Computed values

Q: What does r2SCAN on HSE06 geometries give for gold incorporated on the gallium sublattice (Au_Ga) in β-gallium(III) oxide (charge +1, spin 1/2, on the Ga site with 6 O at a mean 2.00 Å, about C1 symmetry, nucleus: Ga with 6 O at 1.91 to 2.19 Å, 3.17 Å from the atom with the most spin)?
A: The e²qQ/h for ⁶⁹Ga is 16.3 MHz and the spin-up minus spin-down electron count in the atom's Voronoi cell is -0.002 electrons.

Q: What does r2SCAN on r2SCAN+rVV10 geometries give for a Ti atom (bonded to 4 Cl, and to 4 W of the surface) of intact adsorbed TiCl4 on bare W(110) (coverage 0.88 per nm²) (remark: at best metastable, as a reacted form is lower)?
A: The ground-state partial charge on Ti from Bader analysis is 1.50 e, the Q_Bader of Ti (final state, incl. core-hole charge) is 1.12 e and the Bader electrons gained by the adsorbate upon core-hole creation (overestimates the charge transfer) is 1.27.

Q: What does B3LYP-D4/C-PCM give for the third transition state in the aqueous cleavage of the Si-O bond of Si(OSiH₃)(OH)F-OSiH₃ (a cluster model of SiO₂) by HF₂⁻ with NH₄⁺ (3 further explicit waters, etchant at 1 mol/L, its parts already together, associative path; at this point: Si-O breaks)?
A: The d(Si–O) for the bond to the leaving group is 2.252 Å and the imaginary frequency magnitude is 157 cm^-1.

Task: estimate the ωB97X-D3(BJ) result for the protonolysis reaction ScBr₂Cl(g) + HCl(g) → ScBrCl₂(g) + HBr(g).
Answer: Sc–Br bond distance (reacting bond, first reactant) 2.41 Å, Mayer bond order of the reacting Sc-Br bond in the first reactant 1.10, q(Sc) (Hirshfeld, reactant 1) 0.63 e, r(H-Cl) for the reacting bond of reactant 2 1.28 Å and Mayer bond order of the reacting H-Cl bond in the second reactant 0.99